| Formula | Space group | Case | Method | E_vac − E_CBM [eV] |
|---|---|---|---|---|
| InGaNAs | P3m1 | (11-20) surface, thickness t = 3.8 Å | LDA | 3.57 |
| Sn4GeS3Te2 | R3m | (010) surface, thickness t = 8.3 Å | HSE06 | 3.58 |
| SnGeO4 | Pmn2_1 | (100) surface, thickness t = 9.3 Å | r²SCAN | 6.25 |
| chalcopyrite CuInTe2 | - | (110) surface, thickness t = 6.7 Å | PBEsol+D3 | 4.48 |
| AsSbSeTe2 | R3m | 2D form, 2 ML | LDA | 4.55 |
| Al2NP | P3m1 | (11-20) surface, thickness t = 8.6 Å | LDA | 4.10 |
| Pb2SSe | P4mm | (110) surface, thickness t = 12.3 Å | PBE | 3.31 |
| InScO3 | P63/mmc | (10-10) surface, 6.0 Å film | LDA | 5.11 |